DFT results

With PET-MAD-S 1.6 (machine-learned potential), we obtain for NaCuSnN2 (P-4m2) a volume per atom of 15.4 A^3/atom.

With SevenNet-l3i5 (machine-learned potential), we obtain for Ta2Nb3N5 (C2/m) a K0 of 277 GPa.

Calculations on Au3Ag2Cu2In2 (P3m1) with revPBE yield a N(E) within ~0.2 eV of EF of 0.272 states/eV per atom.

Experimentally, SrSe (Fm-3m) has a smallest direct gap of 4.47 eV (NaCl structure, 2 K, at X). With GW (G0W0@PBEsol), we obtain for rock-salt SrSe (Fm-3m) a calculated lowest direct band-gap energy E_dir of 4.157 eV.

With r2SCAN+D3(BJ), we obtain for AlB2N2P (Cm) (-1% biaxial strain in the (001) plane) a length of lattice vector a of 12.83 Å, a cell parameter along the b axis of 2.919 Å, a lattice parameter c of 8.718 Å, a crystal density of 2.693 g/cm3, a mean nearest-neighbour (NN) spacing of 1.617 Å and a min. P–1NN distance of 1.800 Å.

With GGA-PBEsol, we obtain for Suzuki-type Li6MgBr8 (Fm-3m) a volume per atom of 21.2 A^3/atom.

Calculations on ZrIr4In (F-43m) with LDA yield a N(E) within ~0.2 eV of EF of 0.776 states/eV per atom.

With LDA, we obtain for Si5C3 (Cm) (+0.75% shear strain between [001] and [010]) a N(E) within ~0.2 eV of EF of 0.108 states/eV per atom.

With HSE06, we obtain for Pb6Sn2Se3Te5 (Amm2) (+1% biaxial strain in the (001) plane) (remark: doubtful: the step to a band edge, which was taken from another method's bands, may not hold here) a calculated band gap of 0.00 eV.

Calculations on WVS2Te2 (P3m1) with r2SCAN+rVV10 yield a magnetic moment of 0.15 μB per atom.

With CHGNet 0.3.0 (machine-learned potential), we obtain for a two-dimensional structure of Ta4MoS10 (+3.2% biaxial strain in its plane) a strain energy per atom of 19.35 meV per atom and a mean normal membrane stress (tension positive) of 2.980 N/m.

Calculations on MoPdSi2 (P21) with PET-OMat-S (machine-learned potential) yield a volume per atom of 14.4 A^3/atom.

Calculations on TaNbMoC3 (Imm2) with PET-OMat-S (machine-learned potential) yield a Voigt–Reuss–Hill shear modulus of 175.2 GPa, a VRH Young's modulus of 440.2 GPa, a polycrystalline Poisson's ratio ν (Hill average) of 0.257, a speed of sound (longitudinal, polycrystalline) of 7.256 km s⁻¹, a transverse wave speed cT in a polycrystalline solid of 4.152 km s⁻¹ and a Debye temperature ΘD from the average sound velocity of 616.6 K.

Calculations on RuCo3Ge2Si2 (Cm) (-3% biaxial strain in the (001) plane) with GGA-PBEsol yield a largest Ge–ligand distance in the first coordination shell of 2.875 Å and a (001) out-of-plane strain of 2.876 %.

Calculations on In2ScAlN4 (Cm) (+2% uniaxial strain along [100], other dimensions held) with AM05 yield an electron band mass of 0.19 m_0.

With vdW-DF-cx, we obtain for CsTiCl3 (P63/mmc) (remark: doubtful: the k-mesh, or the interpolation on it, may be too coarse) a magnetic moment of 0.23 μB per atom.